Calculated properties

| Crystal | Symmetry | System | Functional | Remark | Defect formation enthalpy ΔHf [eV] |
|---|---|---|---|---|---|
| orthorhombic Si2GeSn | Pmm2, No. 25 | neutral interstitial Sn, 32 atoms per supercell, pure elements as reference | DFT-LDA | - | 3.64 |
| hexagonal La2Ir2I | P6_3/mmc, No. 194 | neutral La on the Ir site, 30 atoms per supercell, pure elements as reference | DFT (PBE) | - | 2.59 |
| cubic Si4GeC3 | P-43m, No. 215 | neutral Si vacancy, 32 atoms per supercell, pure elements as reference | DFT (PBE) | - | 1.35 |
| orthorhombic SrCaSi | Pnma, No. 62 | neutral Si vacancy, 24 atoms per supercell, pure elements as reference | DFT (PBE) | doubtful: it includes the strain energy of another functional's geometry | 2.87 |
| orthorhombic IrCuAl2 | Cmme, No. 67 | neutral Cu on the Ir site, 32 atoms per supercell, pure elements as reference | r2SCAN meta-GGA | - | 3.06 |
| hexagonal AuCuSn2 | P-6m2, No. 187 | neutral Au vacancy, 32 atoms per supercell, pure elements as reference | DFT (PBE) | - | 0.80 |
| rhombohedral Co3NiSi4 | R3, No. 146 | neutral Ni vacancy, 32 atoms per supercell, pure elements as reference | r2SCAN meta-GGA | doubtful: it includes the strain energy of another functional's geometry | 1.17 |
| trigonal Ge7Sn | P3m1, No. 156 | neutral Ge on the Sn site, 32-atom supercell at +3% equibiaxial strain parallel to (0001), Sn-rich growth conditions | DFT (PBEsol) | - | -0.10 |
| hexagonal TiReSi | P-62m, No. 189 | neutral Ti vacancy, 27 atoms per supercell, pure elements as reference | r2SCAN+D3(BJ)-ATM | - | 4.96 |
| triclinic Ga4AlPAs4 | P1, No. 1 | neutral As vacancy (site 3 of 4), 30 atoms per supercell, pure elements as reference | MACE-MPA-0 (machine-learned potential) | doubtful | 2.67 |
| Al2AsSb | P-4m2 | neutral Al vacancy (next to 4 As), 32-atom cell, from the pure elements | PBE+D3(BJ) | doubtful: it includes the strain energy of another functional's geometry | 3.56 |
| C11b WSi2 | - | neutral Si vacancy, 27-atom simulation cell, Si-rich chemical potentials | DFT-LDA | doubtful: it includes the strain energy of another functional's geometry | 3.07 |
| orthorhombic In5AlSb6 | Pmm2, No. 25 | neutral Al on the In site (site 2 of 3), 24 atoms per supercell, pure elements as reference | MACE-MPA-0 (machine-learned potential) | - | -0.08 |
| trigonal Ga2SeS | P3m1, No. 156 | neutral S on the Se site (site 1 of 2), 32 atoms per supercell, pure elements as reference | PET-MAD-S 1.6+D3(BJ) (machine-learned potential) | - | -0.35 |
| triclinic PbSnTe2 | P-1, No. 2 | neutral Pb vacancy, 32 atoms per supercell, pure elements as reference | DFT (PBEsol) | doubtful: it includes the strain energy of another functional's geometry | 1.56 |
| ferroelectric LiTaO3 | R3c | neutral O interstitial, 40-atom cell, from the pure elements | DFT (PBEsol) | - | 1.60 |
| tetrarooseveltite (BiAsO4) | - | neutral O vacancy, 24 atoms per supercell, pure elements as reference | DFT (PBEsol) | - | 2.04 |
| trigonal MgZnTe2 | P3m1, No. 156 | neutral Zn vacancy, 36 atoms per supercell, pure elements as reference | PET-MAD-S 1.6 (machine-learned potential) | - | 2.44 |
| Zr2Al | I4/mcm | neutral C interstitial, 24-atom cell, Al-rich | r2SCAN+SOC | doubtful: it includes the strain energy of another functional's geometry | -0.55 |
| trigonal In4Se3S | P3m1, No. 156 | neutral Se vacancy (site 2 of 3), 32 atoms per supercell, pure elements as reference | vdW-DF-cx | doubtful: it includes the strain energy of another functional's geometry | 2.20 |
| monoclinic In2Al3Sb5 | Cm, No. 8 | neutral interstitial In, 30 atoms per supercell, pure elements as reference | PET-OMat-S+D3(BJ) (machine-learned potential) | - | 1.80 |
| Bi2Sb2Se3Te3 | - | neutral Te-on-Se antisite (next to 3 Bi and 3 Sb) in a sheet, 20-atom cell, from the pure elements | revTPSS | doubtful: it includes the strain energy of another functional's geometry | 0.34 |
| trigonal MgZnSe2 | P3m1, No. 156 | neutral Se vacancy (next to 1 Mg and 3 Zn), 36 atoms per supercell, pure elements as reference | r2SCAN meta-GGA | doubtful: it includes the strain energy of another functional's geometry | 4.28 |
| rhombohedral BiAs | R3m, No. 160 | neutral Bi on the As site, 32-atom simulation cell, As-rich chemical potentials | PET-MAD-S 1.6 (machine-learned potential) | - | 0.36 |
| orthorhombic WMo2Si6 | C222, No. 21 | neutral Mo vacancy, 36 atoms per supercell, pure elements as reference | r2SCAN meta-GGA | - | 3.09 |
| cubic CdZn3S4 | P-43m, No. 215 | neutral Cd on the Zn site, 32 atoms per supercell, pure elements as reference | DFT (PBE) | - | 0.40 |
| β-Ge3N4 | - | neutral Ge vacancy, 28-atom simulation cell, Ge-rich chemical potentials | DFT (PBEsol) | - | 9.42 |
| rhombohedral InGaZnO4 | R3m, No. 160 | neutral O vacancy (next to 1 Ga and 3 In), 28 atoms per supercell, pure elements as reference | SevenNet-l3i5 (machine-learned potential) | - | 4.46 |
| MoSSe | P3m1 | neutral Se vacancy (site 3 of 4), 36-atom cell, from the pure elements | PBE+D3(BJ) | - | 2.78 |
| 2H-AlN | - | neutral N vacancy, 48-atom supercell at +2.4% equibiaxial strain parallel to (0001), N-rich growth conditions | PBE+D3(BJ) | doubtful: it includes the strain energy of another functional's geometry | 6.23 |
| FeB-type TiSi | - | neutral Ti vacancy, 32-atom simulation cell, Si-rich chemical potentials | DFT-LDA | doubtful: it includes the strain energy of another functional's geometry | 1.96 |
| monoclinic Li2In2SeS3 | C2, No. 5 | neutral Se vacancy, 48 atoms per supercell, pure elements as reference | DFT-LDA | doubtful: it includes the strain energy of another functional's geometry | 2.20 |